Relaxed structures from a DFT study of the gas-phase oxidative addition Ir(hfac)(CO)2 + HI → IrH(hfac)I(CO)2; hfac: hexafluoroacetylacetonate

They can include metastable forms and fragments. Learned potentials proposed many of the starting structures.

A free molecule (7 C, 6 F, 2 H, 1 I, 1 Ir and 4 O atoms, singlet), relaxed in ωB97X-D3(BJ):
21
pbc="F F F"
Ir 0.419 1.197 -1.374
C 0.012 1.254 -3.211
O -0.243 1.264 -4.313
C 1.621 2.639 -1.511
O 2.354 3.5 -1.571
H -0.788 2.184 -1.035
I 2.398 -0.602 -1.779
O -0.897 -0.374 -1.173
C -0.988 -1.09 -0.14
C -0.357 -0.931 1.097
H -0.549 -1.663 1.876
C 0.465 0.159 1.393
O 0.825 1.107 0.643
C 1.019 0.315 2.828
F 0.715 -0.734 3.605
F 2.348 0.445 2.799
F 0.496 1.416 3.391
C -1.979 -2.26 -0.332
F -1.651 -2.972 -1.414
F -2.001 -3.084 0.724
F -3.218 -1.771 -0.504
